{"compound": "rhombohedral perovskite LaAlO3", "system": "Ni at the Al position (Ni(Al)), in its lowest form at each charge", "method": "DFT-HSE06", "remark": "rough, as the host's stress is far from linear; the supercell may bias an open shell's anisotropy; not checked against measurements", "lowest eigenvalue of the elastic dipole tensor in charge state -1, with the Fermi level at the VBM (positive for lattice expansion) [eV]": 8.3, "P2 (principal elastic dipole components ordered P1 ≤ P2 ≤ P3, positive = expansive), q = -1, EF = E_VBM [eV]": 9.9, "highest principal component of the elastic dipole tensor, P_max (charge state -1, Fermi level at the valence band maximum, positive for expansion of the host) [eV]": 9.9}
{"compound": "amorphous Ta2O5 with 4.7 OH per nm²", "system": "Cl atom (bonded to Ta of the surface) of reacted SiH2Cl2 (split into ClH2Si (on O) and Cl (on Ta)), coverage 0.79 per nm²", "method": "HSE06 ΔSCF on r²SCAN+rVV10 geometries", "remark": "its lab check passed, but had no case like this; one small patch, and a learned potential made the glass; the surface is metastable, as it has a lower form; other products may be lower", "binding energy Eb of the chlorine 2p3/2 level with respect to the vacuum level of the surface without adsorbates (calibrated to one measured line) [eV]": 202.64}
{"compound": "amorphous InGaZnO4 with 6.9 OH per nm²", "system": "surface O atom (bonded to Zn and Ga, and to Si of the adsorbate; 0.5 Å below the adsorbate-free surface's top heavy atom) beside intact adsorbed SiH2(NHtBu)2, coverage 0.43 per nm²", "method": "PBEsol ΔSCF on r²SCAN+rVV10 geometries", "remark": "its lab check passed, but had no case like this; one small patch, and a learned potential made the glass; the surface is metastable, as it has a lower form; a bond of the surface opens", "binding energy Eb of the oxygen 1s level with respect to the vacuum level of the surface without adsorbates (calibrated to one measured line) [eV]": 535.54, "O 1s binding energy shift relative to the substrate peak [eV]": 0.90}
{"compound": "polar orthorhombic (Pca21) HfO2 with Gd on 6.25% of the cation sites and compensating vacancies on 1.56% of the O sites", "system": "(111) film at 0% biaxial strain, one quasi-random Hf30Gd2O63 cell, uniform polarization reversal with the polar and spacer layers swapping roles", "method": "r²SCAN+rVV10", "remark": "4f levels left out", "saddle-point volume per cation site [Å³]": 33.48, "calculated band gap Eg (at the transition state) [eV]": 4.2}